Calculated properties

Within GGA-PBEsol, ReRhSi$_3$ [No. 60] is found to have a net magnetic moment of 0.0 μB per atom. Within r2SCAN, quasi-harmonic to first order, O$_6$SbScSn [No. 65] is found to have a mean linear thermal expansion at 300 K by r2SCAN of 3.9 10⁻⁶/K, a mean linear thermal expansion from 300 to 1000 K by r2SCAN of 5.2 10⁻⁶/K, a mean Grüneisen parameter at 300 K by r2SCAN of 0.84 and a thermal pressure coefficient at 300 K by r2SCAN of 2.14 MPa/K. LaAlF6 [R-3m] was studied in DD-r2SCANH with spin-orbit coupling, where its theoretical band gap equals 12.5 eV. The (230) facet of GeIn$_2$N$_4$Zn [No. 31] was studied in r2SCAN+rVV10, where its surface energy equals 1.8 J/m². Within r²SCAN, VO$_2$F (vanadium dioxide fluoride) [No. 14] is found to have a density of 3.02 g/cm³ and a cohesive energy of 5.44 eV/atom. Within r2SCANh, MoO$_6$TiZn [No. 146] is found to have a theoretical band gap of 3.9 eV. The (100) facet of Ni$_3$O$_{14}$Y$_4$Zr [No. 53] (no spin) was studied in r2SCAN+U, where its ionization potential equals 4.1 eV. Au$_2$BaSnTe$_4$ [No. 114] was studied in HSE, where its lattice thermal conductivity in its best direction at 300 K by the Boltzmann equation in HSE06 equals 0.33 W/(m K).